- Sc<sub>6</sub>P<sub>3</sub>TeSe<sub>2</sub> [No. 12]: SevenNet-0 (machine-learned potential) lowest optical-branch frequency at the BZ center (negative for an imaginary mode) 97.12 1/cm
- SrAgBi intermetallic [No. 109], at 4 GPa: PBEsol lowest optical-branch frequency at the BZ center (negative for an imaginary mode) 14.75 1/cm